DFT results

clean (001) surface of C54-TiSi$_2$, reaction Ru(cymene)(chd) → C16H21Ru* + H* (by C-H scission; Ru(cymene)(chd) = (1,3-cyclohexadiene)(p-cymene)ruthenium), 1.57 nm² cell; optB88-vdW//r2SCAN+rVV10 (remark: not checked against measurements; the slab has a lower form); reaction energy to the adsorbed products, relative to the separated reactants -3.25 eV